Calculated properties

B2 YIr(111) surface (space group Pm-3m, No. 221) by r2SCAN meta-GGA -> work function 3.5 eV
TiPd (space group Cmcm), (010) surface by r2SCAN meta-GGA -> work function 4.4 eV
HfPdP (space group Pnma), (101) surface by r2SCAN meta-GGA -> work function 4.6 eV
rock salt niobium(IV) carbide(100) surface (space group Fm-3m, No. 225) by r2SCAN meta-GGA -> work function 3.6 eV; vs observed: NbC (Fm-3m): work function = 3.8 eV
ZrMoP(10-10) surface (space group P-62m, No. 189) by r2SCAN meta-GGA -> work function 3.7 eV
hcp hafnium(11-20) surface by GGA-PBE -> work function 3.1 eV; vs observed: Hf (hcp, P63/mmc): work function = 3.9 eV (photoemission)
β1-NiZn(101) surface (space group P4/mmm, No. 123), ISPIN = 1 by r2SCAN meta-GGA -> work function 4.8 eV
CuBe (space group Pm-3m), (211) surface by GGA-PBE -> work function 4.5 eV
YRh2B2C(112) surface (space group I4/mmm, No. 139) by r2SCAN meta-GGA -> work function 4.3 eV